compound & case & theory & remark & relative energy (on-surface hydrogen taken as zero) [eV] \\
\hline
subsurface H interstitial at the Rh(211) stepped surface & adsorbate density 9.9 H nm⁻² (7/cell), lowest-energy subsurface position of the weakest-bound atom for depths down to 2.15 Å, remaining adsorbates on the surface & r2SCAN+rVV10 on rescaled rev-vdW-DF2 geometries & the same calculation in rev-vdW-DF2 missed its lab check on pure metals; the slab may have a lower magnetic state & 0.62 \\